Computed values

At the SG4 level, W substituting for Ta in Ta2VRh (space group P42/mmc) (1 in 16) shows an average DOS within approximately ±0.4 eV of the Fermi level of 0.921 states/eV per atom.

According to SCAN+rVV10, Pd substituting for W in WGe2 (space group I4/mmm) (1 in 9) has an average DOS within approximately ±0.4 eV of the Fermi level of 0.254 states/eV per atom.

At the HSE06 hybrid DFT level, a neutral thallium-site vacancy (V_Tl) (site 1 of 2) in Mg2Tl (space group P31m) (supercell size: 54 atoms) shows an average DOS within approximately ±0.4 eV of the Fermi level of 0.337 states/eV per atom.

According to r2SCAN meta-GGA, Sc5ZrP6 (space group C2/m) has an average DOS within approximately ±0.4 eV of the Fermi level of 0.180 states/eV per atom.

At the HSE06 hybrid DFT level, a carbon substitutional on boron (C_B) in VW2B2 (space group P4/mbm) (on 1 of 12 sublattice sites) shows an average DOS within approximately ±0.4 eV of the Fermi level of 0.334 states/eV per atom.

According to AM05, a zinc substitutional on aluminum (Zn_Al) in Ir3RhAl4 (space group I4/mmm) (on 1 of 16 sublattice sites) has an average DOS within approximately ±0.4 eV of the Fermi level of 0.241 states/eV per atom.

At the DFT (PBEsol) level, ZrPtPd4 (space group F-43m) shows an average DOS within approximately ±0.4 eV of the Fermi level of 0.664 states/eV per atom, a VRH shear modulus G of 80.81 GPa, an E_VRH of 214.2 GPa, a single-crystal elastic constant C11 of 299.9 GPa, a single-crystal elastic constant C12 of 157.1 GPa and a single-crystal elastic constant C44 of 87.77 GPa.

According to HSE06 hybrid DFT, a neutral Zn vacancy in Zr3AgZn2 (space group P4/mmm) (24-atom cell) has an average DOS within approximately ±0.4 eV of the Fermi level of 0.631 states/eV per atom.